## FeZr2Hf4As2 [Amm2]
DFT (r2SCAN) results
formation energy per atom: -0.6 eV/atom

## SnNi4 [R-3m]
PET-OMat-S (machine-learned potential) results
formation energy per atom: 0.3 eV/atom

## C30H12O4 [P-1]
rVV10 results
formation energy per atom: -0.2 eV/atom

## Ba4Au2SbP [P2/m]
DFT (PBEsol) results
formation energy per atom: -0.8 eV/atom

## GaZn2Ni [P6_3/mmc]
hybrid DFT (HSE06) results
remark: doubtful: it includes the strain energy of another functional's geometry
formation energy per atom: -0.3 eV/atom

## AlNi6 [R-3]
DFT (PBEsol) results
formation energy per atom: -0.1 eV/atom

## Ga2PbPt2 [P6_3/mmc]
DFT (r2SCAN) results
formation energy per atom: -0.5 eV/atom

## Co5W4Nb [P4/mmm]
DFT (r2SCAN) results
remark: doubtful: the cells may be in different spin or electronic states, so their differences needn't come from the stated change
formation energy per atom: 0.4 eV/atom

## MoWS2Se2 [P3m1]
PET-MAD-S 1.6 (machine-learned potential) results
remark: doubtful: it includes the strain energy of another functional's geometry
formation energy per atom: -0.8 eV/atom

## HfMo2Se8 [P-3m1]
r²SCAN+D3(BJ) results
formation energy per atom: -0.4 eV/atom

## ordered AlP0.625Sb0.375 [Amm2]
hybrid DFT (HSE06) results
formation energy per atom: -0.5 eV/atom

## Pt3Rh [Pmmn]
MACE-MPA-0 (machine-learned potential) results
formation energy per atom: 0.1 eV/atom